Q: What does optB86b-vdW+U give for CsNiP3O9 (R3) (remark: doubtful)?
A: The electron effective mass is 5.19 m_0.

Q: What does DFT-PBEsol give for Sc3Al2N5 (C2/m) (-1.5% isotropic strain within the (100) plane) (remark: doubtful: the gap is so narrow that the bands may be inverted)?
A: The electron effective mass is 0.28 m_0.

Task: estimate the DFT (r2SCAN) result for HfZrSiGeO8 (I-4m2) (+3.6% isotropic strain within the (001) plane).
Answer: electron effective mass 2.75 m_0

Q: What does DFT-PBEsol give for LaBN2 (P-1) (-1.5% isotropic strain within the (010) plane) (remark: doubtful)?
A: The electron effective mass is 1.44 m_0.

Task: estimate the DFT (LDA) result for rock salt MgS (Fm-3m).
Answer: electron effective mass 0.32 m_0

Q: What does DFT-PBE give for Pd3Nb2Se8 (Pbam)?
A: The electron effective mass is 0.56 m_0.

Q: What does DFT (LDA) give for Sr3SSe2 (P-6m2)?
A: The electron effective mass is 0.63 m_0.

Q: What does DFT (r2SCAN) give for NaLiY2Te4 (Cm)?
A: The electron effective mass is 0.43 m_0.

Task: estimate the DFT-PBE result for a nanosheet of HfZrS4 (+3% in-plane biaxial strain) (remark: doubtful).
Answer: electron effective mass 0.61 m_0

Task: estimate the DFT-PBEsol result for ScZnGaO4 (R3m).
Answer: electron effective mass 0.25 m_0

Q: What does DFT-PBE give for BaPb2Sn3O9 (P4/mmm) (+2% isotropic strain within the (001) plane)?
A: The electron effective mass is 0.18 m_0.

Task: estimate the DFT (LDA) result for NaBrF (I4/mmm).
Answer: electron effective mass 0.59 m_0